First-principles data

the reaction ZnF2* → ZnF* + F* on Rh(111)
functional: r2SCAN+rVV10//rev-vdW-DF2
remark: the same calculation in rev-vdW-DF2 missed its lab check; the slab's lower magnetic state isn't used
E_TS − E_IS, with the adsorbed reactant as initial state: 0.15 eV
apparent activation barrier, referenced to the gas-phase reactant: -1.53 eV

m-HfO₂, Cu at an interstitial site, in the lowest form on its migration path
functional: HSE06
remark: not checked against measurements
ΔV_rel (q = +1, E_F = E_V): 6.1 Å³
charge-state +1 relaxation volume, Fermi level pinned to the conduction band edge: 6.2 Å³

Pd (space group Fm3̄m, No. 225), O interstitial migration
functional: r2SCAN
remark: this method missed its lab check on diffusivities; run without spin, though r2SCAN would give the crystal moments
activation barrier for 3D migration neglecting zero-point vibrational energy: 0.78 eV
activation barrier for 3D migration including zero-point vibrational energy: 0.75 eV

gas-phase dissociative ionization e⁻ + AlCl(NEtMe) → AlCl + NEtMe⁺ (rearranged) + 2 e⁻
functional: ωB97M-V//ωB97X-D3(BJ)
remark: not checked against measurements
thermochemical threshold at 0 K: 6.85 eV

amorphous In-Ga oxide (In:Ga = 3:1), O atom (bonded to 1 In and 2 Ga; 3.98 Å from the defect) at interstitial H (charge -1; as H on metal; nearest metals In at 1.8 Å, In at 1.9 Å, Ga at 2.8 Å, Ga at 3.0 Å and Ga at 3.7 Å)
functional: r2SCAN
remark: such values missed their lab check; a learned potential made the glass; usually not the lowest form at this charge
nuclear quadrupole coupling constant C_Q of ¹⁷O: -5.11 MHz
EFG tensor asymmetry: 0.54

amorphous SiO2 with 4.1 OH per nm², tricarbonyl(trimethylenemethane)ruthenium adsorbed on a full inhibitor layer of HCOOH (bound by HCOOH + OH* → CHO2* + H2O; 4.1 per nm²), 1.45 nm² cell, gas at 10 Pa
functional: transition-state theory on r2SCAN+rVV10
remark: not checked against measurements; one patch of a glass that a learned potential made; the slab has a lower form; with estimated vibrations
log10 θ_eq of the intact molecule at 250 °C, neglecting reactions: -9.3

fluorinated (010) face of β-phase Ga₂O₃ in a rearranged configuration with both terminal and bridging F atoms, after adsorbing 5.8 molecules of HF per square nanometer, 1.37 nm² cell
functional: r2SCAN+rVV10
remark: a rebuilt layer, which a real surface needn't reach; from a provisional projection
mean ICOHP per F–Ga bond, added F with 2 Ga neighbours: -4.59 eV
average covalent bond order ICOBI between F and Ga for newly added F bonded to 2 Ga: 0.39

perovskite SrHfO3 with 1 Ga for Hf and 1 interstitial H in 8 formula units, lowest arrangement found, stress-free, space group P1, pseudocubic axes a ≤ b ≤ c
functional: r2SCAN+rVV10
remark: not checked against measurements; includes local shifts around the defects
site-averaged Hf polar displacement δ_a: 0.000 Å
mean polar off-centring of hafnium along the b axis: 0.002 Å
site-averaged Hf polar displacement δ_c: 0.018 Å
ionic polarisation (point-charge model, formal valences): 1.2 μC/cm2

H-covered Si0.5Ge0.5(001)-2×1, strained to the lattice of Si (−2.0%), reaction GeH4(g) + H* → GeH3* + H2(g) (exchange with a surface group; the molecule's Ge atom gives one of its own H atoms to the leaving group, and takes the surface's) at a surface Si atom, 2.36 nm² cell
functional: transition-state theory on HSE06-D3(BJ)//r2SCAN+rVV10
remark: not checked against measurements; a lower path may exist; one random arrangement of the alloy
lg(k/s⁻¹), adsorbed state → TS, at 800 °C: 3.8

alpha-Al2O3 (space group R-3c), C on Al's site next to a vacancy of Al, charge +2, spin 2, about C1 symmetry, nucleus: Al with 6 O at 1.89 to 1.94 Å, part of the defect, 3.69 Å from the atom with the most spin
functional: HSE06
remark: the ground state is unsure; the isotropic part lacks core polarization
²⁷Al isotropic hyperfine coupling constant: -0.18 MHz
axial hyperfine coupling constant b of ²⁷Al with A∥ = a + 2b: 0.19 MHz

2H-MoS2 (space group P63/mmc), I on S's site
functional: r2SCAN+rVV10
Q_Bader(I), q = +1: -0.05 e
Q_Bader(I), q = 0: -0.13 e
Q_Bader(I), q = -1: -0.20 e

monoclinic (P21/c) ZrO2 with Cd on 9.38% of the cation sites and compensating vacancies on 4.69% of the O sites, stress-free, one quasi-random Zr29Cd3O61 cell
functional: r2SCAN+rVV10
ρ: 5.821 g/cm3
effective frequency of the polar lattice vibrations: 331 1/cm